DFT results

amorphous InGaZnO4 of low density (5.24 g/cm³), O atom (bonded to 2 In and 1 Zn; to 2 In and 2 Zn without the defect; 3.02 Å from the defect) at an O vacancy holding two H (charge 0; as two H on metals; the missing O was bonded to 2 Ga and 2 Zn; nearest metals Ga at 1.8 Å, Zn at 2.1 Å, Ga at 2.7 Å, Zn at 2.7 Å and Zn at 3.6 Å)
functional: r2SCAN
remark: such values missed their lab check; a learned potential made the glass; includes a lasting rearrangement of the glass
C_Q (e²qQ/h) of ¹⁷O: 6.09 MHz
EFG asymmetry parameter η: 0.42